Task: estimate the r²SCAN+SOC result for K2Pb(OH)6 (R-3, rhombohedral).
Answer: valence spin splitting 0.00 meV, valence spin splitting coefficient α 0.00 eV Å, conduction spin splitting 0.00 meV and conduction spin splitting coefficient α 0.00 eV Å